Computed values

compound	symmetry	system	expt.	method	result
monoclinic ordered W0.25Mo0.75Te2	Pm, monoclinic	-	-	PBE+D3(BJ)	cell parameter a 6.312 Å; lattice constant b 3.465 Å; lattice constant c 13.29 Å; ρ_calc 8.549 g cm⁻³; ⟨d_NN⟩ 2.727 Å; conventional-cell β 94.36 degrees
β-tin Si	I41/amd, tetragonal	-	Si (phase not stated): density = 2.33 g/cm³ (77 K)	DFT-PBEsol	cell parameter a 4.769 Å; lattice constant c 2.643 Å; ρ_calc 3.104 g cm⁻³; ⟨d_NN⟩ 2.474 Å; shortest Si nearest-neighbour distance 2.474 Å; maximum first-shell bond length around silicon 2.643 Å
monoclinic TiVO4	Cm, monoclinic	-	-	DFT-PBE	cell parameter a 12.12 Å; lattice constant b 3.750 Å; lattice constant c 6.538 Å; ρ_calc 3.797 g cm⁻³; ⟨d_NN⟩ 1.832 Å; conventional-cell β 106.6 degrees
orthorhombic ordered W0.8Mo0.2N	Amm2, orthorhombic	+1% axial strain in the [010] direction	-	DFT-PBE	cell parameter a 2.892 Å; lattice constant b 2.900 Å; lattice constant c 24.80 Å; ρ_calc 14.39 g cm⁻³; ⟨d_NN⟩ 2.193 Å; shortest Mo nearest-neighbour distance 2.209 Å
AlN	-	+2.4% axial strain in the [11-20] direction	unstrained AlN (P63mc): density = 3.23 g/cm³ (298 K); unstrained AlN (hcp, P63mc): a = 3.11, c = 4.975 Å	DFT-PBE	cell parameter a 3.131 Å; lattice constant c 4.992 Å; ρ_calc 3.164 g cm⁻³; ⟨d_NN⟩ 1.905 Å; shortest N nearest-neighbour distance 1.905 Å; maximum first-shell bond length around nitrogen 1.916 Å
trigonal GaAlCO	P3m1, trigonal	-	-	DFT-PBEsol	cell parameter a 3.295 Å; lattice constant c 5.092 Å; ρ_calc 4.326 g cm⁻³; ⟨d_NN⟩ 1.915 Å; shortest Al nearest-neighbour distance 1.931 Å; maximum first-shell bond length around aluminum 1.958 Å
trigonal K2Mn2Sn2O7	P-31m, trigonal	-	-	PBE+U	cell parameter a 5.624 Å; lattice constant c 7.245 Å
trigonal Al2NP	P3m1, trigonal	at a pressure of 10 GPa	-	DFT-PBE	cell parameter a 3.405 Å; lattice constant c 11.27 Å; ρ_calc 2.902 g cm⁻³; ⟨d_NN⟩ 2.016 Å; shortest N nearest-neighbour distance 1.860 Å; maximum first-shell bond length around nitrogen 2.015 Å